First-principles data

Mg2Ni3As (space group R-3m, No. 166) was studied in MACE-MPA-0 (machine-learned potential), where its incompressibility equals 112 GPa.

Within HSE06+D3(BJ), Sn3ZrS7Te (space group P3m1) is found to have a DOS within ~0.4 eV of EF of 0.115 states/eV per atom.

Within DFT-PBEsol, CaPbHf2O6 (space group Imm2) (+3% biaxial strain in the (100) plane) is found to have an average volume per atom of 13.7 Å³ per atom.

Within DFT-PBEsol, CdIn2PbO6 (space group R-3) is found to have an incompressibility of 116 GPa.